Simulation summary

CCCO(a) → C2(a) + CO(a) on the rhodium (100) surface by rev-vdW-DF2 (remark: not checked against measurements) -> Δ$_r$E for separately adsorbed species -0.39 eV